Computed values

CH3* on Rh(100) (1.16 nm² cell) was studied in rev-vdW-DF2, where its Φ(θ = 6.9 nm⁻²) equals 4.80 eV, its Bader net charge per adsorbed species (mean) at 6.9/nm² equals -0.15 e, its Φ(θ = 8.6 nm⁻²) equals 4.66 eV, its Bader net charge per adsorbed species (mean) at 8.6/nm² equals -0.17 e, its Φ(θ = 10.3 nm⁻²) equals 4.63 eV and its Bader net charge per adsorbed species (mean) at 10.3/nm² equals -0.16 e.
Within RPBE//r²SCAN+rVV10, initially bare Mo(211), after adsorbing 6.2 N per nm² (0.97 nm² cell) (remark: r2SCAN+rVV10 missed its lab check on level shifts; r2SCAN+rVV10's magnetism here may be an artefact) is found to have an electron work function of 4.34 eV and a ΔΦ relative to the unmodified surface of 0.40 eV.
Within rev-vdW-DF2//r²SCAN+rVV10, 3.9 F per nm² adsorbed on Ir(111) bearing a (2×2) quarter-monolayer of O in fcc hollows (1.02 nm² cell) (remark: r2SCAN+rVV10 missed its lab check on level shifts) is found to have an electron work function of 7.14 eV and a ΔΦ relative to the unmodified surface of 1.29 eV.